First-principles data

r2SCAN molecular dynamics gives the recoil ejection of H from the surface of α-quartz SiO2(0001) with 9.7 geminal silanols per nm² (1.44 nm² slab at 0 K, outermost H with 1 bond to substrate O, launched at 7.591 eV along the outward normal, single run) a greatest force pulling the H back of 5.17 eV/Å, a rise of the H at the greatest force of 1.15 Å, an angle of its flight from the normal (as the H comes clear) of 63 degrees, a kinetic energy of its lateral motion (as the H comes clear) of 1.37 eV, a kinetic energy of the slab (as the H comes clear) of 0.14 eV and a largest displacement in the slab (as the H comes clear) of 0.19 Å.

HSE06 ΔSCF on r2SCAN geometries predicts that a Zn atom (with a share of the trapped electrons; neighbours O at 1.89 and 1.95 Å; nearest metal Ga at 2.34 Å; 2.74 Å from the defect) at interstitial H (charge -1; as a hydroxyl; nearest metals Ga at 2.4 Å, Zn at 2.5 Å, Ga at 2.5 Å, Zn at 2.7 Å and Zn at 2.8 Å) in a-InGaZnO₄ cooled at a rate of 3 × 10¹² K/s (remark: not checked against measurements; a learned potential made the glass; it may ionize in a larger cell; metals trap two of the electrons, and in HSE06 such forms are almost never as stable as charge +1; includes a lasting rearrangement of the glass; without the cell's charged background, about 0.2 eV higher per unit of positive charge) has a core-level Zn 2p binding-energy shift (relative to its element's mean in the defect-free film) of -0.27 eV.